MoCo3Si4 (R3), -1.5% biaxial strain in the (10-10) plane by MACE-MPA-0 (machine-learned potential) → elastic strain energy 6.510 meV atom⁻¹, average in-plane normal stress (+ tensile, − compressive) -5.970 GPa
Zn3Hg2S4Te (Imm2), -0.8% biaxial strain in the (001) plane by Stillinger-Weber (force field) → elastic strain energy 0.943 meV atom⁻¹, average in-plane normal stress (+ tensile, − compressive) -0.796 GPa
Sn4Se3SC4N4F4 (Pm), -1.5% biaxial strain in the (001) plane by rev-vdW-DF2 → elastic strain energy 1.169 meV atom⁻¹, average in-plane normal stress (+ tensile, − compressive) -0.563 GPa
CuAu-ordered copper indium sulfide (P-4m2), -0.5% uniaxial strain along [110] by PBEsol → elastic strain energy 0.077 meV atom⁻¹, stress along the uniaxial loading direction (positive for tension) -0.202 GPa